wurtzite GaN in P63mc, Al on Ga's site next to B on Ga's site, charge +1, Cs symmetry; HSE06 at r²SCAN's lattice (remark: further local modes may be missing); average distance between the defect B atom and 3 neighboring N atoms 1.530 angstrom; average distance between the defect Al atom and 4 neighboring N atoms 1.884 angstrom